DFT results

Calculations on C5H18Cl3N5O3RuS [P21] with r²SCAN+rVV10 shifted to the HSE06 gap yield a n_∞ of 1.77, an electronic dielectric constant of 3.12, a 589 nm refractive index of 1.81, a long-wavelength Δn of 0.265, a refractive-index anisotropy at 589 nm of 0.312 and a constringence of 24.

With r²SCAN shifted to the HSE06 gap, we obtain for Li3PmTb2Se6 [C2/m] a n_∞ of 2.48, an electronic dielectric constant of 6.16, a 589 nm refractive index of 2.67, a long-wavelength Δn of 0.111, a refractive-index anisotropy at 589 nm of 0.150 and a photon energy at which the direct absorption coefficient reaches 1 μm⁻¹ of 3.34 eV.

With r²SCAN+rVV10 shifted to the HSE06 gap, we obtain for RbTaI6 [F-43m] a n_∞ of 2.40, an electronic dielectric constant of 5.76, a 589 nm refractive index of 3.75, a photon energy at which the direct absorption coefficient reaches 1 μm⁻¹ of 1.72 eV, a calculated blueshift of the absorption onset from the bandgap of 0.15 eV and a photon energy at which the direct absorption coefficient reaches 10 μm⁻¹ of 2.11 eV.

With r²SCAN shifted to the HSE06 gap, we obtain for ordered Cd0.2Zn0.8Se [I-4m2] a n_∞ of 2.47, an electronic dielectric constant of 6.12, a 589 nm refractive index of 2.74, a long-wavelength Δn of 0.010, a refractive-index anisotropy at 589 nm of 0.033 and a photon energy at which the direct absorption coefficient reaches 1 μm⁻¹ of 2.16 eV.

With r²SCAN shifted to the HSE06 gap, we obtain for Li4PdSnO6 [C2] a n_∞ of 2.13, an electronic dielectric constant of 4.53, a 589 nm refractive index of 2.21, a long-wavelength Δn of 0.100, a refractive-index anisotropy at 589 nm of 0.118 and a constringence of 17.

Calculations on RbBaPaO4 [I4mm] with r²SCAN shifted to the HSE06 gap + SOC yield a n_∞ of 1.85, an electronic dielectric constant of 3.42, a 589 nm refractive index of 1.88, a long-wavelength Δn of 0.069, a refractive-index anisotropy at 589 nm of 0.071 and a constringence of 43.

Calculations on In2Cr3F8 [P-1] with r²SCAN+U+rVV10 shifted to the HSE06 gap yield a n_∞ of 1.87, an electronic dielectric constant of 3.48, a 589 nm refractive index of 1.99, a long-wavelength Δn of 0.403, a refractive-index anisotropy at 589 nm of 0.594 and a constringence of 7.4.

With r²SCAN+rVV10 shifted to the HSE06 gap, we obtain for Na2ZnGeSe4 [I-4] a n_∞ of 2.32, an electronic dielectric constant of 5.37, a 589 nm refractive index of 2.48, a long-wavelength Δn of 0.096, a refractive-index anisotropy at 589 nm of 0.085 and a photon energy at which the direct absorption coefficient reaches 1 μm⁻¹ of 2.76 eV.